DFT results

La3YO6 (space group R-3), (10-11) surface, ending in half a plane of Y over O; r²SCAN; surface energy: 1.60 J m-2